When NbSb2 [C2/m] is calculated with r²SCAN + SOC (remark: The undoped crystal's own electrons and holes change the coefficient by 10 μV/K or more up to 10²⁰ per cm³ at 300 K, up to 10²¹ at 600 K and up to 10²¹ at 900 K, and the second set's often at heavier doping and lower temperature too. Those values, of which some even have their sign reversed, hang on the overlap, and on giving electrons and holes the same relaxation time. HSE06 gives these bands no gap), the thermoelectric power of the undoped crystal at 300 K is -4 μV K⁻¹, the thermoelectric power of the undoped crystal at 600 K is -18 μV K⁻¹ and the thermoelectric power of the undoped crystal at 900 K is -19 μV K⁻¹. When ErPO4 [I41/amd] is calculated with r2SCAN, the phonon free energy F_ph(50 K) is 90 meV/atom, the phonon free energy F_ph(100 K) is 89 meV/atom, the phonon free energy F_ph(200 K) is 81 meV/atom, the phonon free energy F_ph(298 K) is 67 meV/atom, the phonon free energy F_ph(600 K) is -6 meV/atom and the phonon free energy F_ph(1000 K) is -155 meV/atom. We ran HSE06 + SOC on CsGa3 [#119] and found that its undoped Seebeck coefficient at 300 K in the density-of-states scattering model is -246 μV K⁻¹, its undoped Seebeck coefficient at 600 K in the density-of-states scattering model is -143 μV K⁻¹ and its undoped Seebeck coefficient at 900 K in the density-of-states scattering model is -105 μV K⁻¹. We ran r²SCAN + SOC on holes in Zn2NF [Pna21] and found that its Seebeck coefficient α for a doping density of 1e+18/cm³ at 600 K is 790 μV K⁻¹, its Seebeck coefficient α for a doping density of 1e+19/cm³ at 600 K is 592 μV K⁻¹, its Seebeck coefficient α for a doping density of 1e+20/cm³ at 600 K is 394 μV K⁻¹ and its Seebeck coefficient α for a doping density of 1e+21/cm³ at 600 K is 196 μV K⁻¹. When Cu2ScCrO4 [P-3m1] is calculated with r²SCAN+U, the one-dimensional rms displacement of Cu atoms at 0 K is 0.050 Å, the one-dimensional rms displacement of Sc atoms at 0 K is 0.042 Å, the one-dimensional rms displacement of Cr atoms at 0 K is 0.036 Å and the one-dimensional rms displacement of O atoms at 0 K is 0.051 Å. When Na3Fe5O9 [C2/c] is calculated with r²SCAN+U and HSE06, the ε_∞ is 3.92, the ionic permittivity is 6.01, the optical refractive index is 1.98, the birefringence is 0.156, the optical reflectivity at photon energies below E_g is 0.108 and the electronic polarizability α_e is 25.3 Å³ per formula unit. We ran r²SCAN + SOC on AgHgSBr [#51] and found that its undoped Seebeck coefficient at 900 K in the density-of-states scattering model is -891 μV K⁻¹. When KCdZn2(BO3)2F [#163] (at a temperature of 300 K) is calculated with r2SCAN, the κ_L along a is 1.8 W m⁻¹ K⁻¹, the b-axis lattice thermal conductivity is 1.8 W m⁻¹ K⁻¹ and the c-axis lattice thermal conductivity is 1.5 W m⁻¹ K⁻¹. We ran r2SCAN on LaCuHf2N4 [#63] (remark: without LO-TO splitting) and found that its highest optical phonon frequency at Γ is 740 cm-1. We ran r2SCAN on CaPdIn2 [#63] and found that its percent a-axis strain at 1% volumetric strain is 0.24, its percentage b-axis strain at 1% volumetric strain is 0.45 and its percent expansion of the c axis for 1% volume expansion is 0.31. We ran r²SCAN+U on Ba3CrSn2O9 [#12] and found that its high-frequency edge of the phonon DOS is 761 cm-1, its ω_LO,max at Γ is 760 cm-1, its ⟨ω_ph⟩ is 299 cm-1, its first-moment Debye temperature is 573 K, its max. phononic bandgap width is 51 cm-1 and its ZPE is 55.5 meV/atom. When Li2CdSnS4 [Pmn21] is calculated with r2SCAN, the maximum squared thickness-shear coupling factor is 4.6 %, the maximum clamped-film piezoelectric constant e_31,f is 0.34 C m⁻² and the maximum piezoelectric energy-harvesting figure of merit (FOM) is 1.6 GPa.